Crystal & Symmetry & Method & Remark & Mixing enthalpy with respect to P42/mmc BaSrZrSnO$_{6}$ and P42/mmc BaSrZrPbO$_{6}$ [meV atom⁻¹] \\
\hline
Ba$_{2}$Sr$_{2}$Zr$_{2}$SnPbO$_{12}$ & P-4m2 & PBEsol & doubtful: the cell and its end members may not have kept one structure & 1.265 \\